r2SCAN-L predicts that Se2V in P63/mmc (lattice fixed to that of VS2) has a magnetic moment per atom of 0.30 μ_B/atom.
DFT-PBEsol predicts that Al2AsPSe6Te2 in P1 has a lowest q = 0 optical phonon frequency ν_opt (minus sign if imaginary) of 36.29 cm^-1.
r2SCAN+SOC predicts that Au3TaZn2 in P4/mmm has a N(E) within ~0.2 eV of EF of 0.333 states/eV per atom.
MACE-MPA-0 (machine-learned potential) predicts that O6PtSSr in P312 (remark: without LO-TO splitting) has a highest Γ-point phonon frequency of 668 cm^-1.